Computed values

BiMg2AlTe2 (P3m1), start: r²SCAN, carriers: holes; G₀W₀@r2SCAN (remark: or more); maximum directional hole effective mass (G₀W₀) 50 m0
WMoS8 (P1), start: r²SCAN, carriers: holes; G₀W₀@r2SCAN (remark: or more); maximum directional hole effective mass (G₀W₀) 50 m0
ZrNbWO6(AsO4) (P42, no. 77), start: r²SCAN, carriers: holes; G₀W₀@r2SCAN (remark: or more); maximum directional hole effective mass (G₀W₀) 50 m0